Within r2SCAN, Mn substituting for Ni at the coincidence interface of NiAl(110) with Ta-terminated WC-type TaN(0001) (substituting on the most open Ni site, one solute atom per 1.51 nm², matched at 13:20 surface cells, rotated by 16.1°, TaN strained by 1.5% and -0.6%) (remark: not checked against measurements; an idealized interface, with no sites tried inside the TaN) is found to have a solute binding energy relative to a substitutional site in bulk NiAl, negative if bound of -0.57 eV.

copper substituting for aluminum at the coincidence interface of NiAl(110) with body-centered cubic tantalum (110) (substituting on the most open Al site, one solute atom per 0.70 nm², matched at 2:3 surface cells, rotated by 0°, Ta strained by 0.1% and 0.1%) was studied in r2SCAN (remark: not checked against measurements; an idealized interface, with no sites tried inside the Ta), where its solute binding energy relative to a substitutional site in bulk NiAl, negative if bound equals -0.10 eV.

Within RPBE, substitutional Cu on Ni sites at the NiAl(110)/3C-SiC(111) interface (Si-terminated SiC) (one solute atom per 1.16 nm², matched at 10:14 surface cells, rotated by 10.9°, SiC strained by 1.4% and -0.6%) (remark: not checked against measurements; an idealized interface, with no sites tried inside the SiC) is found to have a segregation energy at the most stable site, relative to a substitutional site in bulk NiAl (negative = favorable segregation) of -0.24 eV.

Within r2SCAN, Ta substituting for Al at the coincidence interface of NiAl(110) with O-terminated α-quartz SiO2(0001) (substituting for Al 1.0 Å from the interface plane, one solute atom per 1.74 nm², matched at 15:8 surface cells, rotated by 30°, SiO2 strained by 2.9% and 0.8%) (remark: not checked against measurements; an idealized interface, with no sites tried inside the SiO2; the partner has distorted) is found to have a solute binding energy relative to a substitutional site in bulk NiAl, negative if bound of -0.76 eV.

W substituting for Ni at the coincidence interface of NiAl(110) with Ru(0001) (one solute atom per 0.93 nm², matched at 8:15 surface cells, rotated by 30°, Ru strained by -0.2% and -2.2%) was studied in r2SCAN (remark: not checked against measurements; an idealized interface, with no sites tried inside the Ru), where its segregation energy at the most stable site, relative to a substitutional site in bulk NiAl (negative = favorable segregation) equals -0.95 eV.

Within RPBE+D4, Mn-for-Ni substitution at the NiAl(110)‖bilayer-graphene coincidence interface (one solute atom per 1.04 nm², matched at 9:20 surface cells, rotated by 30°, graphene strained by 0.8% and -1.2%) (remark: not checked against measurements; an idealized interface, with no sites tried inside the graphene) is found to have a segregation energy at the most stable site, relative to a substitutional site in bulk NiAl (negative = favorable segregation) of -0.29 eV.